Calculated properties

Compound & Space group & Theory & Result \\
\hline
La6SnBi2Te3 & C2/m & r2SCAN+rVV10 & La 5d partial density of states at the Fermi level per eV per La atom 0.56; La 4f partial density of states at the Fermi level per eV per La atom 0.094; Sn 5s partial density of states at the Fermi level per eV per Sn atom 0.002; Sn 5p partial density of states at the Fermi level per eV per Sn atom 0.13; Bi 6s partial density of states at the Fermi level per eV per Bi atom 0.002; Bi 6p partial density of states at the Fermi level per eV per Bi atom 0.084 \\
V3Pd7 & C2/m & r2SCAN & V 3d partial density of states at the Fermi level per eV per V atom 1.52; Pd 4d partial density of states at the Fermi level per eV per Pd atom 0.33 \\
CaFeRuSi$_{2}$ & I$\bar{4}$m2, #119 & r2SCAN & Ca 3d partial density of states at the Fermi level per eV per Ca atom 0.18; Fe 3d partial density of states at the Fermi level per eV per Fe atom 0.70; Ru 4d partial density of states at the Fermi level per eV per Ru atom 0.54; Si 3p partial density of states at the Fermi level per eV per Si atom 0.15 \\
Ba$_{3}$MgSn$_{3}$ & C2/m, #12 & r2SCAN & Ba 5d partial density of states at the Fermi level per eV per Ba atom 0.19; Sn 5s partial density of states at the Fermi level per eV per Sn atom 0.013; Sn 5p partial density of states at the Fermi level per eV per Sn atom 0.11 \\